DFT results

* alpha-quartz SiO2 (P3221), Sn on Si's site next to a vacancy of Si, net spin 0 μB at charge 0 and 1 μB at charge -1: HSE06 (remark: a lower electronic state was found; the same atoms are lower as another defect; the carrier changes its orbital on the way; one vibration describes it poorly; such barriers missed their lab check, and real ones can be far lower) Marcus barrier height for electron trapping at the defect with charge 0 0.32 eV, classical hole-capture energy barrier from the crossing of the configuration-coordinate curves, initial charge -1 0.08 eV, Marcus hole-capture barrier, q = -1 0.01 eV
* alpha-Al2O3 (R-3c, no. 167), O-site F paired with an O vacancy defect, M_tot = 0 μ_B at q = +3, M_tot = 1 μ_B at q = +2, metastable state at q = +2: r²SCAN (remark: the pair isn't bound at some charges; such barriers missed their lab check, and real ones can be far lower) Marcus barrier height for electron trapping at the defect with charge +3 1.03 eV, classical hole-capture energy barrier from the crossing of the configuration-coordinate curves, initial charge +2 0.21 eV, Marcus hole-capture barrier, q = +2 0.20 eV
* c-In2O3, indium–oxygen divacancy, 6-fold O-coordinated In site, mean distance 2.19 Å, total magnetic moment 1 μB for q = +2 and 0 μB for q = +1: DD-r2SCAN (remark: one charge is never the lowest (negative U); the host also self-traps holes; such barriers missed their lab check, and real ones can be far lower) Marcus hole-capture barrier, q = +1 0.05 eV